Relaxed structures from a DFT study of these cases:
- the reaction Pb* + F* + HCl(g) → PbCl* + HF(g) at a top Pb atom (originally bonded to 7 F) on β-PbF2(111)
- the reaction PbCl* + F* → Pb vacancy + PbFCl(g) at a top Pb atom (originally bonded to 7 F) on β-PbF2(111)
- the reaction Pb* + 2 F* → Pb vacancy + PbF2(g) at a top Pb atom (originally bonded to 7 F) on β-PbF2(111)
- the reaction Pb* + 2 F* + HCl(g) → Pb vacancy + PbFCl(g) + HF(g) at a top Pb atom (originally bonded to 7 F) on β-PbF2(111)
- the etch reaction PbF2(s) + HCl(g) → PbFCl(g) + HF(g) of bulk PbF2 (Fm-3m)
- the reaction Pb* + F* + SiCl4(g) → PbCl* + SiFCl3(g) at a top Pb atom (originally bonded to 7 F) on β-PbF2(111)
- the reaction Pb* + 2 F* + SiCl4(g) → Pb vacancy + PbFCl(g) + SiFCl3(g) at a top Pb atom (originally bonded to 7 F) on β-PbF2(111)
- a top Pb atom (originally bonded to 7 F) carrying 1 Cl (the surface has 1 F fewer) on β-PbF2(111)

They can include metastable forms and reference structures, such as a clean host or a free molecule. Learned potentials proposed many of the starting structures, and made any amorphous part.

A slab (1 Cl, 53 F and 27 Pb atoms), relaxed in r2SCAN+rVV10 with the first 18 atoms held:
81
Lattice="12.4969 0 0 6.2484 10.8226 0 0 0 27.5" pbc="T T F"
F 4.166 0.001 6.001
F 8.331 0.001 6
F 12.496 0.004 6
F 2.083 3.609 6.001
F 6.249 3.609 6
F 10.413 3.61 6.001
F 4.167 7.217 6
F 8.331 7.219 6
F 12.497 7.216 6.001
Pb 4.162 2.405 6.655
Pb 8.329 2.406 6.654
Pb 12.493 2.402 6.655
Pb 6.244 6.012 6.654
Pb 10.411 6.012 6.655
Pb 14.575 6.012 6.655
Pb 8.329 9.618 6.656
Pb 12.495 9.621 6.655
Pb 16.66 9.619 6.654
F 2.077 1.202 7.544
F 6.254 1.2 7.543
F 4.167 4.818 7.543
F 10.414 1.202 7.552
F 8.334 4.813 7.553
F 12.494 4.814 7.555
F 6.246 8.421 7.551
F 10.413 8.417 7.554
F 14.583 8.421 7.553
F 4.163 2.404 9.091
F 8.319 2.421 9.109
F 12.502 2.419 9.11
F 6.256 5.999 9.109
F 10.413 6.013 9.116
F 14.569 5.999 9.11
F 8.347 9.621 9.11
F 12.481 9.621 9.11
F 16.661 9.622 9.119
Pb 2.082 1.203 10.005
Pb 6.251 1.203 10.005
Pb 10.415 1.192 10.029
Pb 4.163 4.815 10.007
Pb 8.327 4.809 10.025
Pb 12.496 4.81 10.025
Pb 6.239 8.423 10.03
Pb 10.411 8.421 10.026
Pb 14.585 8.423 10.028
F 0.014 0.01 10.862
F 8.311 0.012 10.864
F 6.26 3.615 10.936
F 14.567 3.616 10.937
F 4.164 7.193 10.862
F 10.41 10.808 10.937
F 10.412 3.594 10.964
F 8.318 7.225 10.962
F 12.509 7.222 10.963
F 10.416 1.127 12.503
F 2.093 1.212 12.492
F 6.234 1.21 12.492
F 4.165 4.795 12.491
F 8.336 4.817 12.515
F 12.487 4.815 12.515
F 10.415 8.408 12.515
F 6.18 8.456 12.502
F 14.647 8.459 12.503
Pb 0.058 0.037 13.396
Pb 4.164 0.004 13.388
Pb 8.268 0.034 13.395
Pb 2.084 3.607 13.388
Pb 6.244 3.608 13.388
Pb 10.413 3.604 13.396
Pb 4.163 7.148 13.397
Pb 8.327 7.215 13.397
Pb 12.495 7.216 13.396
F 4.163 2.406 14.034
F 8.316 2.4 14.026
F 12.508 2.399 14.03
F 6.235 6.004 14.031
F 10.412 6.014 14.018
F 14.591 6.004 14.028
F 8.333 9.635 14.028
F 12.495 9.636 14.03
Cl 16.662 9.62 15.071

A slab (1 Cl, 53 F and 27 Pb atoms), relaxed in r2SCAN+rVV10 with the first 18 atoms held:
81
Lattice="12.4969 0 0 6.2484 10.8226 0 0 0 27.5" pbc="T T F"
F 4.166 0.001 6.001
F 8.331 0.001 6
F 12.496 0.004 6
F 2.083 3.609 6.001
F 6.249 3.609 6
F 10.413 3.61 6.001
F 4.167 7.217 6
F 8.331 7.219 6
F 12.497 7.216 6.001
Pb 4.162 2.405 6.655
Pb 8.329 2.406 6.654
Pb 12.493 2.402 6.655
Pb 6.244 6.012 6.654
Pb 10.411 6.012 6.655
Pb 14.575 6.012 6.655
Pb 8.329 9.618 6.656
Pb 12.495 9.621 6.655
Pb 16.66 9.619 6.654
F 10.414 1.204 7.543
F 10.413 8.419 7.53
F 2.076 1.209 7.557
F 6.254 1.207 7.556
F 4.167 4.811 7.632
F 8.331 4.805 7.556
F 12.497 4.806 7.555
F 6.242 8.423 7.555
F 14.586 8.422 7.555
F 4.164 2.355 9.124
F 8.342 2.399 9.096
F 12.48 2.397 9.096
F 6.29 6.039 9.123
F 14.534 6.039 9.123
F 10.412 6.065 9.071
F 8.376 9.593 9.071
F 12.451 9.595 9.07
F 16.661 9.637 9.095
Pb 10.414 8.418 9.936
Pb 2.096 1.209 10.01
Pb 6.233 1.211 10.009
Pb 10.413 1.203 10
Pb 8.316 4.82 10.01
Pb 12.507 4.819 10.01
Pb 6.249 8.403 10.01
Pb 14.577 8.403 10.01
Pb 4.162 4.811 10.226
F 6.425 3.506 10.781
F 14.4 3.504 10.774
F 16.662 7.422 10.777
F 8.353 0.015 10.965
F 12.47 0.014 10.964
F 10.411 3.581 10.965
F 8.408 7.261 11.014
F 12.42 7.259 11.015
F 10.413 10.734 11.014
F 4.163 3.084 12.174
F 5.658 5.674 12.176
F 15.163 5.675 12.17
F 2.078 1.198 12.536
F 6.251 1.201 12.537
F 10.413 1.204 12.518
F 8.332 4.809 12.538
F 12.487 4.809 12.534
F 6.249 8.422 12.537
F 14.578 8.426 12.534
F 10.416 8.419 12.582
Pb 6.252 3.604 13.227
Pb 14.566 3.603 13.225
Pb 16.659 7.227 13.226
Pb 8.376 7.242 13.329
Pb 12.455 7.239 13.331
Pb 10.414 10.773 13.33
Pb 8.361 0.02 13.386
Pb 12.462 0.019 13.385
Pb 10.411 3.57 13.386
F 8.394 2.368 14.012
F 12.427 2.365 14.015
F 10.415 6.149 13.959
F 8.45 9.552 13.959
F 12.379 9.552 13.959
F 16.661 9.699 14.014
Cl 4.139 4.813 15.083

A molecule (1 Cl, 1 F and 1 Pb atoms), relaxed in r2SCAN+rVV10:
3
pbc="F F F"
Pb 0.895 0.252 0.382
F 0.547 -1.233 -0.977
Cl -1.443 0.98 0.595
